Calculated properties

Pb2SSe in P4/nmm, no. 129, (001) facet, 12.3-Å-thick slab
functional: r2SCAN+SOC
ionization potential: 4.6 eV

B3N2P in I-4m2, (100) surface, 5.5 Å film
functional: HISS
ionization potential: 5.3 eV

Mg3SeTe2 in Cc, no. 9, (010) facet, 20.0-Å-thick slab
functional: BLYP
ionization potential: 5.5 eV

GaAlAsSb in Pmm2, no. 25, (010) facet, 10.5-Å-thick slab
functional: DFT-LDA
ionization potential: 4.9 eV

RuTlF6 in R-3m, (11-20) surface, 7.7 Å film
functional: DFT-LDA
ionization potential: 7.8 eV

MgZn3O4, (100) film, approx. thickness 11 Å, Sn instead of the outermost Zn
functional: DFT (r2SCAN)
ionization potential: 4.8 eV

Ag2SiSe3 in P21/c, (010) surface, 3.4 Å film
functional: hybrid DFT (HSE06)
ionization potential: 6.1 eV

K2PuCl6 in C2/m, no. 12, (110) facet, 5.9-Å-thick slab
functional: DFT (PBEsol)
ionization potential: 5.9 eV

beta-sodium azide, (11-20) facet, 10.9-Å-thick slab
functional: r2SCAN+rVV10
ionization potential: 5.5 eV

Mg2VI6 in C2/m, sheet, 2 layers
functional: r2SCAN+rVV10
ionization potential: 5.4 eV

KGeO6I in P312, no. 149, (11-20) facet, 5.0-Å-thick slab
functional: TM
ionization potential: 6.0 eV

TlF (thallium fluoride), (010) film, approx. thickness 9 Å, In instead of the outermost Tl
functional: DFT-LDA
ionization potential: 5.8 eV

La3ScO6 in Amm2, no. 38, (010) facet, 14.0-Å-thick slab
functional: HSE12s+SOC
remark: doubtful: the cell's symmetry or starting geometry may have kept it from a lower structure
ionization potential: 5.5 eV

Bi2Sb2STe5, sheet
functional: r2SCAN+D3(BJ)
ionization potential: 5.3 eV

BaMgBiH in P4/nmm, (100) surface, 7.1 Å film
functional: DFT (PBEsol)
ionization potential: 3.5 eV

BaAu2SnS4 in I222, (010) surface, 11.5 Å film
functional: MS0
ionization potential: 6.1 eV

Rb2SiH5F in I4mm, no. 107, (100) facet, 8.6-Å-thick slab
functional: DFT-LDA
ionization potential: 4.4 eV

In2S2Se in C2/c, no. 15, (001) facet, 11.9-Å-thick slab
functional: TM
ionization potential: 6.4 eV

Tl2SeCl2Br4 in I4/m, no. 87, (101) facet, 11.6-Å-thick slab
functional: EV93
ionization potential: 6.2 eV

Cd4ZnSeTe4 in Cm, no. 8, (010) facet, 8.9-Å-thick slab
functional: r2SCAN+D4
ionization potential: 5.6 eV

SrCuSeF in P4/nmm, no. 129, (100) facet, 4.0-Å-thick slab
functional: N12-SX
ionization potential: 4.2 eV

NpI3 (neptunium triiodide) in Cmcm, no. 63, sheet, 1 ML
functional: rVV10+SOC
ionization potential: 4.9 eV

Mg2Cd3Se3Te2 in R3m, (11-20) surface, 8.8 Å film
functional: r2SCAN+rVV10
ionization potential: 5.9 eV

Ba2HgAsBi in Cmc21, (100) surface, 4.8 Å film
functional: DFT (PBEsol)
ionization potential: 2.6 eV